Calculated properties

hydroxylated monoclinic HfO2(-111), with 2.3 terminal OH and 2.3 bridging OH per nm², Hf atom (in HfI2; bonded to 2 I, and to 3 O of the surface) of the adsorbed product of the step O-H* + O-HfI3* → (O)2HfI2* + HI (earlier: HfI4 binds at O-H and loses I as HI), coverage 0.76 per nm² by HSE06 ΔSCF on r2SCAN+rVV10 geometries (remark: its lab check passed, but had no case like this; its calibration, in a metal, may not carry over; the product may have lower forms; less sure for a transition metal in a compound) => BE(Hf 4f7/2) relative to E_vac of the surface prior to adsorption (single-line experimental calibration) 21.07 eV